Computed values

NbWS5 in #186 was studied in r²SCAN+rVV10 (remark: the magnetic order is undecided), where its total magnetic moment per atom equals 0.11 μ_B/atom.